First-principles data

Crystal  Case  Functional  Remark  Ea from the adsorbed state [eV]  ETS − E(separated reactants) [eV]
amorphous SiO2 surface bearing 4.1 OH groups per nm²  reaction PH2(tBu) → C4H10P* + H* (by P-H scission, with the H going to the surface's O, opening one of the surface's Si-O bonds; PH2(tBu) = (tert-butyl)phosphine), 1.45 nm² surface unit cell  optB88-vdW//r²SCAN+rVV10  r2SCAN+rVV10 missed its lab check on barriers; a lower path may exist; one patch of a glass that a learned potential made; the slab has a lower form  2.52  1.49